MnSb (manganese antimonide) (space group P6_3/mmc, hexagonal), (11-20) face, 8.0 Å thick
functional: PBEsol
surface energy per unit area: 1.2 J/m²

Ni2H (space group R-3m), (11-20) surface, 3.8 Å film
functional: MACE-MPA-0 (machine-learned potential)
surface energy per unit area: 2.2 J/m²